{"compound": "NaHoNiWO6", "space_group": "P21", "method": "r²SCAN+U", "valence-band hole effective mass at an angle of 3° to the reciprocal axis c* [m₀]": 3.0, "hole eff. mass (b direction) [m₀]": 8.6, "hole effective mass at 3° from the a axis [m₀]": 12}
{"compound": "Cr3BO6", "space_group": "Pnma", "method": "r²SCAN+U", "effective hole mass parallel to a [m₀]": 13, "m*h,∥c [m₀]": 38, "hole eff. mass (b direction) [m₀]": 42}